Computed values

At the r2SCAN+rVV10 level, amorphous 71HfO2·21.9Ta2O5·7.1Y2O3 (remark: a learned potential made the glass) shows a specific heat capacity in the harmonic approximation at 500 K of 0.339 J/(g K) and a specific heat capacity in the harmonic approximation at 600 K of 0.351 J/(g K).

According to r2SCAN+rVV10, amorphous Si58N33O9 (mass density 2.595 g cm⁻³) (remark: a learned potential made the glass) has a pressure in the simulation cell of -1.9 GPa.

At the r²SCAN level, Fe_Si in amorphous Si33.33O66.67 (averaged over sites, E_F = E_VBM, chemical potentials from bcc Fe and elemental Si) (remark: the same calculation in HSE06 failed its lab check; a learned potential made the glass) shows a formation energy for q = +1 of 5.87 eV, a formation energy for q = 0 of 6.19 eV, a formation energy for q = -1 of 8.38 eV and a formation energy for q = -2 of 14.72 eV.

According to r2SCAN+rVV10, amorphous 50La2O3·50Nb2O5 (remark: a learned potential made the glass) has a specific heat capacity in the harmonic approximation at 500 K of 0.456 J/(g K) and a specific heat capacity in the harmonic approximation at 600 K of 0.470 J/(g K).

At the HSE level, Cu_Zr in amorphous Zr33.33O66.67 (arithmetic mean over sites) (remark: this method failed its lab check; a learned potential made the glass) shows a charge-state transition level (0/2−) referenced to the VBM of 1.24 eV and a charge-state transition level (0/2−) under the CBM of 3.97 eV.

At the r2SCAN+rVV10 level, amorphous 50.4B2O3·49.6SiO2 (remark: a learned potential made the glass) shows a specific heat capacity in the harmonic approximation at 500 K of 1.12 J/(g K) and a specific heat capacity in the harmonic approximation at 600 K of 1.21 J/(g K).

According to HSE, S on O's site in amorphous Si2N2O (mean over sites) (remark: this method failed its lab check in oxides; a learned potential made the glass; only 2 of 6 sites gave a value) has a Hubbard correlation energy U_eff of the center with charge +1 of 0.45 eV and a Hubbard correlation energy U_eff of the center with charge 0 of 4.52 eV.

According to r2SCAN with HSE06's shift, amorphous Sb59S29Te12 (remark: a learned potential made the glass) has a refractive index at 1550 nm of 4.678.